DFT results

MnFe₆ (C2/m) by MEAM (force field) -> Hill-averaged shear modulus G_H 43.06 GPa, Hill-averaged Young's modulus 118.8 GPa, Hill-averaged Poisson ratio 0.379, longitudinal sound velocity v_l (polycrystalline) 5.325 km/s, transverse elastic wave velocity in the polycrystal 2.350 km/s, Θ_D (elastic) 346.2 K
SnGe₄S₇Se₃, 2D slab by PBEsol -> avg. NN distance r_NN 2.441 Å, thickness d from the bottommost to the topmost atom 3.100 Å, lattice parameter along the a axis 3.503 Å, unit cell dimension b 30.29 Å, average distance between Sn and its 6 nearest neighbours 2.545 Å, average distance between Ge and its 6 nearest neighbours 2.467 Å
Zr2SeTe3 (P3m1) by PBE+D3(BJ) -> lattice parameter along the a axis 3.832 Å, c 12.90 Å
AgAlTe₂ (I4̄2d) by WC -> hole effective mass m_h* harmonically averaged over directions 0.221 m_0